Simulation summary

compound & system & method & remark & result \\
\hline
the reaction AlI* → Al* + I* on Mo(110) & - & r2SCAN+rVV10//rev-vdW-DF2 & the same calculation in rev-vdW-DF2 missed its lab check & activation barrier from the adsorbed reactant 0.00 eV; energy of the transition state relative to the gas-phase reactant -3.66 eV \\
loss of one F atom from adsorbed CH$_3$F to the Ir(211) surface, leaving CH$_3$* and F* & - & rev-vdW-DF2 & this method missed its lab check & activation barrier from the adsorbed reactant 1.12 eV; energy of the transition state relative to the gas-phase reactant 0.79 eV \\
reaction Ru(MeCp)* → Ru* + (MeCp)* on Ru(0001) & - & r2SCAN+rVV10//rev-vdW-DF2 & the same calculation in rev-vdW-DF2 missed its lab check; DFT didn't follow the whole path & activation barrier from the adsorbed reactant 0.81 eV \\
the reaction Rh(C2H4)2(Cp)* → Rh(cyclo[CCHCHCHCH])(C2H4)2* + H* on Rh(111) precovered with 12.7 H per nm² & 1.57 nm² cell & rev-vdW-DF2 & this method missed its lab check on clean surfaces' barriers & activation barrier from the adsorbed reactant 0.42 eV; energy of the transition state less that on the clean surface, both relative to the gas 0.17 eV \\